formula & symmetry & method & computed E$_{gap}$ [eV] \\
\hline
MnCuCdAl & P4mm & PBEsol & 0.00 \\